Computed values

Within r²SCAN, YPd5As2 [Immm] is found to have a ħω_p (intraband, unscreened) of 3.16 eV, a lowest principal unscreened plasma frequency of 2.90 eV, a lowest plasmon energy of 14.64 eV, a plasmonic quality factor −ε_1/ε_2 at 633 nm of 0.21, a solar-weighted absorptance of an optically thick sample of 44 % and a T_lum (film thickness 10 nm) of 35 %.
Within r²SCAN, Ca2Ni4Ge3Sb [P-4m2] is found to have a ħω_p (intraband, unscreened) of 4.55 eV, a lowest principal unscreened plasma frequency of 2.50 eV, a lowest plasmon energy of 15.40 eV, a plasmonic quality factor −ε_1/ε_2 at 633 nm of 0.49, a solar-weighted absorptance of an optically thick sample of 39 % and a T_lum (film thickness 10 nm) of 41 %.